Computed values

## K2LiAlH6 [Fm-3m], +0.8% biaxial strain in the (001) plane
r²SCAN+D3(BJ)-ATM results
energy relative to the unstrained cell: 0.274 meV/atom
mean in-plane stress, positive in tension: 0.470 GPa

## tetragonal GaMn<sub>2</sub>LiO<sub>4</sub> [#121]
DFT (r2SCAN) results
remark: not the ground state
magnetic moment: 1.25 μB per atom